{"compound": "orthorhombic LiCu3S2", "space_group": "Ibam", "method": "r2SCAN shifted to the HSE06 gap", "refractive index at long wavelengths": 2.43, "electronic permittivity": 5.90, "refractive index at 589 nm": 2.64, "birefringence at long wavelengths": 0.159, "birefringence at 589 nm": 0.232, "onset of direct absorption at 1 per μm [eV]": 2.38}
{"compound": "trigonal CsTlMgBr6", "space_group": "P312", "method": "r2SCAN+rVV10 shifted to the HSE06 gap", "refractive index at long wavelengths": 1.86, "electronic permittivity": 3.46, "refractive index at 589 nm": 1.96, "birefringence at long wavelengths": 0.054, "birefringence at 589 nm": 0.098, "Abbe number": 7.9}
{"compound": "hexagonal LiCa2Zn2P3", "space_group": "P6_3/mmc", "method": "r2SCAN shifted to the HSE06 gap", "refractive index at long wavelengths": 2.90, "electronic permittivity": 8.40, "refractive index at 589 nm": 3.24, "birefringence at long wavelengths": 0.041, "birefringence at 589 nm": 0.079, "onset of direct absorption at 1 per μm [eV]": 2.50}
{"compound": "orthorhombic Gd2WO6", "space_group": "P2_12_12_1", "method": "r2SCAN shifted to the HSE06 gap", "refractive index at long wavelengths": 2.10, "electronic permittivity": 4.43, "refractive index at 589 nm": 2.16, "birefringence at long wavelengths": 0.034, "birefringence at 589 nm": 0.038, "Abbe number": 30}
{"compound": "orthorhombic Rb2PbO3", "space_group": "Pnma", "method": "r2SCAN shifted to the HSE06 gap", "refractive index at long wavelengths": 1.88, "electronic permittivity": 3.54, "refractive index at 589 nm": 1.97, "birefringence at long wavelengths": 0.062, "birefringence at 589 nm": 0.087, "onset of direct absorption at 1 per μm [eV]": 2.80}
{"compound": "monoclinic Al2VBr8", "space_group": "C2/m", "method": "r2SCAN+U+rVV10 shifted to the HSE06 gap", "refractive index at long wavelengths": 1.81, "electronic permittivity": 3.29, "refractive index at 589 nm": 1.85, "birefringence at long wavelengths": 0.058, "birefringence at 589 nm": 0.063, "Abbe number": 36}
{"compound": "cubic Ba2LaFeO6", "space_group": "Fm-3m", "method": "r2SCAN+U shifted to the HSE06 gap", "refractive index at long wavelengths": 2.42, "electronic permittivity": 5.88, "refractive index at 589 nm": 2.68, "onset of direct absorption at 1 per μm [eV]": 2.72, "theoretical onset above band gap [eV]": 0.06, "onset of direct absorption at 10 per μm [eV]": 2.87}
{"compound": "monoclinic Na3DyBi2S6", "space_group": "C2/m", "method": "r2SCAN shifted to the HSE06 gap", "refractive index at long wavelengths": 2.63, "electronic permittivity": 6.93, "refractive index at 589 nm": 2.86, "birefringence at long wavelengths": 0.209, "birefringence at 589 nm": 0.285, "Abbe number": 9.0}